{"compound": "Ru(EtCp)2 adsorbed on GaN(0001), with NH2 on three in four of the top Ga atoms and NH3 on the rest", "system": "non-dissociative adsorption, θ = 0.95 nm⁻²", "method": "ωB97M-V//r2SCAN+rVV10", "remark": "not checked against measurements; the slab has an unscreened polarization field", "adsorption energy (negative if bound) [eV]": -0.85}